- Hf₂TiNiSi₄ [Pm]: optB86b-vdW density of states within about 0.2 eV of the Fermi level 0.566 states/eV per atom
- PtNi₃Pd₂Si₂ [Pm]: DFT (PBEsol) density of states within about 0.2 eV of the Fermi level 0.497 states/eV per atom